Calculated properties

According to PET-OMAD-S (machine-learned potential), In2Ga5PAs6 in R3m has a formation energy of -0.26 eV/atom.
At the GGA-PBEsol level, CoGe4Pd3Sr2 in P-4m2, #115 shows a formation energy of -0.62 eV/atom.